## HCl adsorbed on bare rutile TiO2(110), coverage 0.87 per nm², reacted: split into Cl (on Ti) and H (on O), 1 Cl-H bond opened
r2SCAN+rVV10 results
net Bader charge on the adsorbate's original atoms: 0.04 e
adsorption-induced change in vacuum level, ΔE_vac: 0.12 eV

## amorphous oxide with a metal composition of In:Ga:Zn = 2:3:1, In atom (bonded to 6 O; 2.69 Å from the defect) at interstitial H (charge +1; as a hydroxyl; nearest metals In at 2.7 Å, In at 2.8 Å, In at 2.9 Å, In at 2.9 Å and In at 3.0 Å)
LAK on r2SCAN geometries results
remark: such values missed their lab check, which had only other elements; a learned potential made the glass
quadrupole coupling constant C_Q of ¹¹⁵In: -149 MHz

## dipolar dissociation (DD) channel e⁻ + TiHF3 → F⁻ + [TiHF2]⁺ + e⁻ (gas phase)
r2SCAN-D4//ωB97X-D3(BJ) results
remark: not checked against measurements
thermochemical reaction threshold ΔE(0 K): 11.65 eV

## CH3CH(CH3)CH3 adsorbed on the Al/Ir-terminated IrAl(110) surface
r2SCAN+rVV10//rev-vdW-DF2 results
remark: the same calculation in rev-vdW-DF2 missed its lab check on binding energies
Gibbs free energy change on adsorption (harmonic) at 200 °C and 10 Pa: 0.52 eV
Gibbs free energy change on adsorption (harmonic) at 300 °C and 10 Pa: 0.75 eV
Gibbs free energy change on adsorption (harmonic) at 400 °C and 10 Pa: 0.97 eV

## a-InGaZnO4 at a low density of 5.53 g/cm³, In atom (bonded to 6 O; 2.84 Å from the defect) at interstitial H (charge -1; as a hydroxyl; nearest metals Zn at 2.4 Å, Zn at 2.6 Å, In at 2.8 Å, Zn at 3.2 Å and In at 3.3 Å)
LAK on r2SCAN geometries results
remark: such values missed their lab check, which had only other elements; a learned potential made the glass; metals trap two of the electrons, and in HSE06 such forms are almost never as stable as charge +1; the sign means little, as η is near 1
quadrupole coupling constant C_Q of ¹¹⁵In: 160 MHz

## elementary step SiClCH3* → SiCH3* + Cl* over the silicon-terminated (021) facet of C49-phase TiSi2 (axis convention a < c < b)
harmonic transition-state theory on optB88-vdW//rev-vdW-DF2 results
remark: the same calculation in rev-vdW-DF2 missed its lab check on barriers
log10 of the forward rate constant in s⁻¹ at 200 °C: 9.5
log10 of the forward rate constant in s⁻¹ at 300 °C: 10.0
log10 of the forward rate constant in s⁻¹ at 400 °C: 10.4
common logarithm of the rate constant of the back reaction in s⁻¹ per site, at 300 °C and unit coverages: 5.4

## tetragonal (P42/nmc) HfO2 with Si on 6.25% of the cation sites, clamped to the polar phase's (111) plane at +3% biaxial strain, in its own lowest orientation, one quasi-random Hf30Si2O64 cell
PBEsol results
remark: the same calculation in r2SCAN+rVV10 missed its lab check; the tetragonal cell is distorted, and is tetragonal only on average
orientationally averaged static dielectric constant, clamped cell: 27.4
out-of-plane static permittivity at fixed strain, fourfold axis about 55° from the film normal: 23.2
lowest principal static dielectric constant at constant strain: 20.7
ε_2^S (static, ε_1^S ≤ ε_2^S ≤ ε_3^S, principal values): 26.3
maximum principal value of the clamped static dielectric tensor (constant strain): 35.0

## wurtzite GaN, (0001) film at -3% biaxial strain
PBEsol results
remark: the same calculation in r2SCAN+rVV10 missed its lab check
basal-plane high-frequency permittivity ε_∞,11, 3 ∥ c: 5.60
electronic contribution-only relative permittivity ε_∞,33, 3 ∥ c: 6.05